Simulation summary

Ca4Mn6WO16 (space group #42) by PBE+U -> largest spin moment on one atom 3.720 μB
Eu6AgIn (space group #187) by DFT-r2SCAN -> largest spin moment on one atom 7.154 μB
NiMn (space group #123), uniaxial ε_[001] = +1.5%, ε_⊥ = 0 by DFT-PBEsol -> largest spin moment on one atom 2.724 μB, energy relative to the unstrained cell 1.854 meV/atom, uniaxial stress, positive in tension 4.329 GPa
Fe7Co3Pd3Ni (space group #99), +2.4% (001) biaxial strain by DFT-PBE -> largest spin moment on one atom 3.044 μB, energy relative to the unstrained cell 5.716 meV/atom, mean in-plane stress, positive in tension 2.358 GPa